Simulation summary

* BiSbV2O8 (Pnc2): MS-PBEl (remark: doubtful: it includes the strain energy of another functional's geometry) formation energy referenced to the Pbcn phases of BiVO4 and SbVO4 -4.784 meV atom⁻¹